Simulation summary

## gaseous BF(NH2), name: amidofluoroboron
binary-encounter-Bethe (BEB) theory on G0W0 levels//ωB97X-D3(BJ) results
remark: not checked against measurements
total electron impact ionisation cross-section at 70 eV: 5.46 Å²
total electron impact ionisation cross-section at 100 eV: 5.52 Å²
total electron impact ionisation cross-section at 200 eV: 4.65 Å²
total electron impact ionisation cross-section at 500 eV: 2.88 Å²
total electron impact ionisation cross-section at 1000 eV: 1.79 Å²

## gaseous Sb(CF3)2, name: bis(trifluoromethyl)antimony
binary-encounter-Bethe (BEB) theory on G0W0 levels//ωB97X-D3(BJ) results
remark: not checked against measurements
total electron impact ionisation cross-section at 70 eV: 13.2 Å²
total electron impact ionisation cross-section at 100 eV: 13.8 Å²
total electron impact ionisation cross-section at 200 eV: 12.3 Å²
total electron impact ionisation cross-section at 500 eV: 7.93 Å²
total electron impact ionisation cross-section at 1000 eV: 5.01 Å²

## gaseous GaCl2(OH2), name: aquadichlorogallium
binary-encounter-Bethe (BEB) theory on G0W0 levels//ωB97X-D3(BJ) results
remark: not checked against measurements
total electron impact ionisation cross-section at 70 eV: 12.4 Å²
total electron impact ionisation cross-section at 100 eV: 12.0 Å²
total electron impact ionisation cross-section at 200 eV: 9.69 Å²
total electron impact ionisation cross-section at 500 eV: 5.92 Å²
total electron impact ionisation cross-section at 1000 eV: 3.69 Å²

## gaseous Sn(hmds)2, name: bis(bis(trimethylsilyl)amido)tin
binary-encounter-Bethe (BEB) theory on G0W0 levels//ωB97X-D3(BJ) results
remark: not checked against measurements
total electron impact ionisation cross-section at 70 eV: 62.1 Å²
total electron impact ionisation cross-section at 100 eV: 59.2 Å²
total electron impact ionisation cross-section at 200 eV: 45.4 Å²
total electron impact ionisation cross-section at 500 eV: 25.9 Å²
total electron impact ionisation cross-section at 1000 eV: 15.5 Å²

## gaseous WBr3, name: tungsten tribromide
binary-encounter-Bethe (BEB) theory on G0W0 levels//ωB97X-D3(BJ) results
remark: not checked against measurements
total electron impact ionisation cross-section at 70 eV: 18.2 Å²
total electron impact ionisation cross-section at 100 eV: 17.1 Å²
total electron impact ionisation cross-section at 200 eV: 12.8 Å²
total electron impact ionisation cross-section at 500 eV: 7.24 Å²
total electron impact ionisation cross-section at 1000 eV: 4.31 Å²

## gaseous RuI(CO)2, name: dicarbonyliodoruthenium
binary-encounter-Bethe (BEB) theory on G0W0 levels//ωB97X-D3(BJ) results
remark: not checked against measurements
total electron impact ionisation cross-section at 70 eV: 17.0 Å²
total electron impact ionisation cross-section at 100 eV: 16.5 Å²
total electron impact ionisation cross-section at 200 eV: 13.2 Å²
total electron impact ionisation cross-section at 500 eV: 7.87 Å²
total electron impact ionisation cross-section at 1000 eV: 4.80 Å²

## gaseous Rh(SiH3)(CO)4, name: tetracarbonyl(silyl)rhodium
binary-encounter-Bethe (BEB) theory on G0W0 levels//ωB97X-D3(BJ) results
remark: not checked against measurements
total electron impact ionisation cross-section at 70 eV: 21.6 Å²
total electron impact ionisation cross-section at 100 eV: 21.6 Å²
total electron impact ionisation cross-section at 200 eV: 18.0 Å²
total electron impact ionisation cross-section at 500 eV: 11.0 Å²
total electron impact ionisation cross-section at 1000 eV: 6.76 Å²

## gaseous GeH3(hmds), name: (bis(trimethylsilyl)amino)germane
binary-encounter-Bethe (BEB) theory on Hartree-Fock orbitals with an ωB97M-V threshold results
remark: not checked against measurements
total electron impact ionisation cross-section at 70 eV: 29.4 Å²
total electron impact ionisation cross-section at 100 eV: 28.3 Å²
total electron impact ionisation cross-section at 200 eV: 22.0 Å²
total electron impact ionisation cross-section at 500 eV: 12.7 Å²
total electron impact ionisation cross-section at 1000 eV: 7.60 Å²

## gaseous BCl(AsH3), name: (arsine)chloroboron
binary-encounter-Bethe (BEB) theory on G0W0 levels//ωB97X-D3(BJ) results
remark: not checked against measurements
total electron impact ionisation cross-section at 70 eV: 10.9 Å²
total electron impact ionisation cross-section at 100 eV: 10.2 Å²
total electron impact ionisation cross-section at 200 eV: 7.59 Å²
total electron impact ionisation cross-section at 500 eV: 4.23 Å²
total electron impact ionisation cross-section at 1000 eV: 2.51 Å²

## gaseous As(NEtMe)2(OH), name: bis(ethylmethylamino)(hydroxy)arsine
binary-encounter-Bethe (BEB) theory on G0W0 levels//ωB97X-D3(BJ) results
remark: not checked against measurements
total electron impact ionisation cross-section at 70 eV: 28.7 Å²
total electron impact ionisation cross-section at 100 eV: 27.9 Å²
total electron impact ionisation cross-section at 200 eV: 22.1 Å²
total electron impact ionisation cross-section at 500 eV: 12.9 Å²
total electron impact ionisation cross-section at 1000 eV: 7.83 Å²